formula & case & theory & remark & log₁₀[P/(mol m⁻¹ s⁻¹ Pa⁻¹)] (that cell, dilute gas, 200 °C) & log₁₀[P/(mol m⁻¹ s⁻¹ Pa⁻¹)] (that cell, dilute gas, 400 °C) & log₁₀[P/(mol m⁻¹ s⁻¹ Pa⁻¹)] (that cell, dilute gas, 900 °C) \\
\hline
BSG (Si30B8O72, B:Si = 4:15) & one NH3 molecule, at one cell's bottleneck, in a ring of 8 Si, 2 B and 10 O atoms, centred 2.02 Å from the nearest atom of the undisturbed glass, closest contact H to O 2.28 Å & transition-state theory on r²SCAN+rVV10 & not checked against measurements; the glass is a bond-switching model; uncertain by an order of magnitude or more; a real film may be far more permeable & -14.9 & -14.8 & -14.6 \\